DFT results

According to DFT-PBE, Li4NF (001) [I41/a] (7.4 Å slab) (remark: doubtful: it includes the strain energy of another functional's geometry) has a surface energy per unit area of 0.69 J/m2.
At the DFT (r2SCAN) level, Sn4Ge2Se3Te3 [P3m1] shows a unit-cell parameter a of 4.255 Å and a c lattice constant of 22.10 Å.
According to r²SCAN+rVV10, a neutral hafnium interstitial (Hf_i) in TiHfO4 [Pmc21] (24 atoms per supercell, pure elements as reference) (remark: doubtful: it includes the strain energy of another functional's geometry) has a formation energy E_f of 0.89 eV.
At the DFT-PBE level, Cu2Co (0001) [P-3m1] (12.7 Å slab) shows an electronic DOS in a window of about ±0.2 eV centered on the Fermi energy of 0.863 states/eV per atom, a spin polarisation near the Fermi level of -59.58 % and a maximum spin magnetic moment on a single atom of 1.614 μ_B.